Computed values

HSE06 on r2SCAN geometries gives interstitial H at the C core of the 90° Shockley partial in SiC (F-43m) (Burgers vector 1/6⟨112⟩, line along ⟨110⟩, glide plane (111), core structure: glide set, with the double-period reconstruction, one defect per 12.3 Å of line) (remark: not checked against measurements) a most stable charge state (at the core, Fermi level at mid-gap) of 0.00 e, a most stable charge state (in the bulk, Fermi level at mid-gap) of 1 e, a transition level above the bulk valence band (+1/0, at the core) of 1.08 eV, a transition level above the bulk valence band (0/-1, at the core) of 2.09 eV and a transition level above the bulk valence band (+1/-1, in the bulk) of 1.75 eV.